First-principles data

According to DD-r2SCANH with spin-orbit coupling, ordered Rb0.5K1.5O (P-4m2, no. 115) has a lowest direct band-to-band transition energy minus band gap in DD-r2SCANH of 0.08 eV. At the r2SCAN level, GdIr3B2 (P6/mmm, no. 191) shows a modulus of elasticity in shear of 141.4 GPa and a tensile modulus of 360 GPa. At the HSEsol level, K3P (P-3c1) shows a net magnetization of 0.0 μB/atom. At the r2SCAN level, LiScPb (F-43m, no. 216) shows a density ρ of 5.60 g/cm3, an energy relative to competing phases of 154 meV per atom and a cohesive energy of 3.20 eV/atom. At the r2SCAN level, CaRh2B2 (Fddd) shows a net magnetization of 0.0 μB/atom. According to PBE+U, spinel magnesium manganese(III) oxide (I41/amd, no. 141) has a density ρ of 4.13 g/cm3. At the r2SCAN level, Pd2HfIn (Fm-3m) shows a ΔE_f of -0.7 eV/atom. At the r2SCAN+rVV10 level, WMoO5Cl2 (P-1) shows a net magnetization of 0.0 μB/atom. At the r2SCAN+U level, ZnVCl4 (Pmc21, no. 26) shows a net magnetization of 0.0 μB/atom. According to DD-r2SCANH with spin-orbit coupling, Ca5Te3O14 (Cmce, no. 64) has a calculated band gap E_g of 5.1 eV. According to r2SCAN+U, KInTi2O6 (Pmc21) has a net magnetization of 0.0 μB/atom. At the r2SCAN+rVV10 level, sulfur(IV) oxide (Aea2, no. 41) shows a lattice energy of 45.1 kJ mol⁻¹ and a crystal lattice energy with the vdW correction omitted of 27.2 kJ mol⁻¹.